Calculated properties

At the r²SCAN+rVV10 level, Hf(NEt2)4 adsorbed on bare Ru(0001) (molecularly adsorbed at 0.63 per nm²) shows a shortest Hf-Ru bond length between adsorbate and surface of 2.84 Å, a shortest N-Ru bond length between adsorbate and surface of 2.26 Å, a shortest H-Ru bond length between adsorbate and surface of 1.99 Å, a largest change in Hf-N bond length on adsorption of 0.142 Å, a largest change in C-N bond length on adsorption of 0.050 Å and a largest change in C-H bond length on adsorption of 0.036 Å.